Computed values

Compound  Case  Method  Remark  Change in the ideal tensile strength from the clean boundary's [%]
Mo_Cu substitutional defect at the Σ5(310)[001] STGB in fcc Cu  one Mo atom per 0.20 nm² of GB area, tension normal to the GB at 0 K, lateral lattice parameters fixed, 40-site bicrystal, minimum width 3.6 Å, GB spacing 12 Å  r2SCAN meta-GGA  not checked against measurements  21.7